First-principles data

Within DFT (r2SCAN), Sc₄B (space group No. 187) is found to have a volume of 20.2 Å³/atom.
Lu4O5 (space group C2/m) was studied in DFT (r2SCAN), where its net magnetic moment equals 0.00 μB/atom.